Simulation summary

Within HSE06 ΔSCF on r2SCAN geometries, InGaZnO4 in a low-density amorphous state at 5.53 g/cm³ (quenched structure 5, no defects) (remark: such values missed their lab check; a learned potential made the glass) is found to have a change in the mean binding-energy difference O 1s less In 3d (relative to crystalline In2O3) of 0.23 eV, a change in the mean binding-energy difference O 1s less Ga 2p (relative to crystalline β-Ga2O3) of -0.23 eV and a change in the mean binding-energy difference O 1s less Zn 2p (relative to crystalline ZnO) of -0.22 eV.
Within transition-state theory on HSE06-D3(BJ)//r2SCAN+rVV10, the reaction O-H* + HfCl4 → O-HfCl3* + HCl at a full inhibitor layer of (3-aminopropyl)triethoxysilane (bound by APTES + H* → SiC7H18NO2* + C2H6O; 1.4 per nm²), less one molecule per cell, on amorphous SiO2 with 4.1 OH per nm² (1.45 nm² cell, gas at 10 Pa) (remark: not checked against measurements; one patch of a glass that a learned potential made; the slab has a lower form; with estimated vibrations) is found to have a log10 of the net rate per site in s⁻¹, ignoring competing reactions (150 °C) of 3.0, a log10 of the net rate per site in s⁻¹, ignoring competing reactions (250 °C) of 4.1 and a log10 of the net rate per site in s⁻¹, ignoring competing reactions (350 °C) of 4.1.